ordered AuGaSe₁.₅S₀.₅ [Pm, monoclinic] by DSH -> calculated minimum vertical band gap 2.664 eV
ordered PtI₁.₂₅Br₀.₇₅ [P1, triclinic] by PET-OMat-S (machine-learned potential) -> mean atomic volume 37.8 Å³ per atom
ScGaCO [R3̄m, rhombohedral] by MACE-MPA-0 (machine-learned potential) -> Hill-averaged shear modulus G_H 82.94 GPa, E_VRH 215.1 GPa, elastic constant C11 324.8 GPa, elastic constant C12 126.7 GPa, elastic constant C13 110.9 GPa, elastic constant C33 252.5 GPa
W₂Co₃Al [Cmmm, orthorhombic], -3.6% biaxial (001) strain at constant perpendicular cell length by PET-OMat-S (machine-learned potential) -> minimum optical phonon frequency ω_min at the Γ point (imaginary modes negative) 71.39 1/cm